First-principles data

Al4CuPt [I422]; PET-MAD-S 1.6 (machine-learned potential); volume 15.3 Å³/atom
2H-WTe2 [P63/mmc]; HSE06@PBE; computed bandgap 1.17 eV; vs measured: WTe2 (1T', 6-layer polytype): band gap 0.06 eV (quantum spin Hall monolayer on bilayer graphene/6H-SiC, ARPES)
AlGa2N4Sc [P-42m]; vdW-DF-cx; computed width of the largest electronic gap close to E_F 2.533 eV; computed occupied-unoccupied gap 2.533 eV
rock-salt AlAs; GGA-PBE; compression modulus 81 GPa; vs measured: AlAs (zincblende, F-43m): bulk modulus 77 GPa
OZn [Immm], V_{Zn}×, in-plane strain: -1% biaxial, plane: (110), cell size: 32 atoms, μ_O at the O-rich limit; GGA-PBE; formation enthalpy 1.08 eV
(001) Al9Nb2Ta surface [Immm], 17.2 Å thick film; WC (remark: doubtful: it includes the strain energy of another functional's geometry); E_surf 2.19 J/m2
(11-20) B3InP2Sb2 surface [R3m], 7.4 Å thick film; r²SCAN; average distance from each atom to its closest neighbor 2.111 Å; height difference between the highest and lowest nuclei in the film 6.597 Å; min. internuclear distance 1.875 Å
(010) GeO4Si surface [Cmmm], 9.2 Å thick film; SevenNet-0 (machine-learned potential); E_surf 1.02 J/m2
CGa2S [P3m1], V_{Ga}× (4-fold site), biaxial ε_∥ = +2%, (0001) plane in the ordered lattice's basis, cell size 36 atoms; rSCAN (remark: doubtful: the moment doesn't fit the electron count, so bands are partly filled on this k-mesh); net magnetic moment of the simulation cell (spin only) 2 μB; largest atomic spin magnetic moment 0.352 μB
CHf4N4Zr [Cm]; GGA-PBEsol; a-axis length 5.549 Å; lattice constant b 3.204 Å; c 13.19 Å
As2Co2Sr [I4/mmm]; AM05; volume 17.6 Å³/atom
GeSb2SeTe3 [R3m]; r²SCAN; computed smallest direct gap 0.431 eV